First-principles data

1. reaction MoBr* + H* → Mo* + HBr* on Mo(111): harmonic transition-state theory on optB88-vdW//rev-vdW-DF2 (remark: the same calculation in rev-vdW-DF2 missed its lab check on barriers; probably too high; no saddle, and the path may rise further) log10 of the forward rate constant in s⁻¹ (200 °C, per site at unit coverages) -13.3, log10 of the forward rate constant in s⁻¹ (300 °C, per site at unit coverages) -8.5, log10 of the forward rate constant in s⁻¹ (400 °C, per site at unit coverages) -5.0
2. amorphous TiO2 with 4.1 OH per nm², reaction O-H* + Ru(acac)3 → O-Ru(acac)2* + Hacac (Ru(acac)3 = tris(acetylacetonato)ruthenium), 1.46 nm² cell: r²SCAN+rVV10 (remark: one patch of a glass that a learned potential made) length of the new Ru-O bond in the product 1.94 Å
3. amorphous Al₂O₃ with 7.2×10¹⁴ OH/cm², reaction C11H19O2* + H* → Hthd at a full inhibitor layer of 2,2,6,6-tetramethyl-3,5-heptanedione (enol) (bound by Hthd + OH* → C11H19O2* + H2O; 1.8 per nm²), 1.11 nm² cell: r²SCAN+rVV10 (remark: crowded by its periodic images; one patch of a glass that a learned potential made; the slab has a lower form) Bader charge of the reacting Al atom at the transition state 2.58 e, Bader charge of the reacting H atom at the transition state 0.63 e
4. amorphous In-Ga-Zn oxide (In:Ga:Zn = 3:1:2), Zn atom (bonded to 4 O; 2.28 Å from the defect) at interstitial H (charge -1; as a hydroxyl; nearest metals Zn at 2.3 Å, Ga at 2.4 Å, Zn at 2.7 Å, In at 2.8 Å and Ga at 2.8 Å): LAK on r²SCAN geometries (remark: such values missed their lab check; a learned potential made the glass; it may ionize in a larger cell; metals trap two of the electrons, and in HSE06 such forms are almost never as stable as charge +1; includes a lasting rearrangement of the glass) quadrupole coupling C_Q of ⁶⁷Zn -21.6 MHz
5. N on W's site in free-standing monolayer WSi2N4: r²SCAN+rVV10 with spin–orbit coupling (remark: such values missed their lab check) transition level above valence band (-1/-2) 2.28 eV, transition level below conduction band (-1/-2) -0.05 eV, transition level relative to the vacuum level (-1/-2) -2.93 eV
6. Si₂N₂O, primary knock-on oxygen atom, sinoite structure, axes c < b < a, bonded to 2 Si, 200-atom cell at 0 K, kicked along [0.34 -0.12 -1], 70° from pointing at a bonded neighbour, on a line that passes 0.9 Å from the N atom 3.4 Å ahead: r²SCAN molecular dynamics greatest kinetic energy of any other atom (after a recoil of 9.95 eV) 1.0 eV, greatest kinetic energy of any other atom (after a recoil of 10.9 eV) 0.4 eV, greatest kinetic energy of any other atom (after a recoil of 11.9 eV) 0.5 eV
7. bare W(110) surface, (cyclopentadienyl)tris(dimethylamido)hafnium adsorbed on a full inhibitor layer of iodoethane (bound by EtI → C2H4* + I* + ½ H2; 2.7 per nm²), less one molecule per cell,, 1.48 nm² cell: transition-state theory on optB88-vdW//r²SCAN+rVV10 (remark: not checked against measurements; the inhibitors move aside, over an unknown barrier; the reference layer relaxed to a lower form; with estimated vibrations) Arrhenius activation energy of molecular desorption (250 °C) 1.28 eV, log10 of the rate constant of molecular desorption in s⁻¹ (150 °C) 8.8, log10 of the rate constant of molecular desorption in s⁻¹ (250 °C) 11.7
8. the gas-phase dissociation CH2NMe2 → NMe2 + CH2, parent molecule: dimethylaminomethyl radical: CCSD(T)//ωB97X-D3(BJ) (remark: not checked against measurements) bond dissociation energy at 0 K 4.08 eV